Calculated properties

DFT-r2SCAN run on V4W5 (I4/mmm) finished: lattice constant a = 9.235 Å, lattice constant c = 3.090 Å
DFT-PBEsol run on CuAl2-type Ta2Ni, substitutional Ag impurity at the Ni site, sublattice concentration 1/8 finished: substitution energy = 2.30 eV
DFT-PBEsol run on Ba2BiTaO6 (R-3), Zn substituting for Ta, 1 in 4 (remark: doubtful) finished: net spin moment of the cell = 0.320 μB, largest spin moment on one atom = 0.028 μB
DFT-HSE06 run on MgS (Pmmn), substitutional Bi impurity at the Mg site (site 2 of 2), sublattice concentration 1/24 finished: substitution energy = 3.90 eV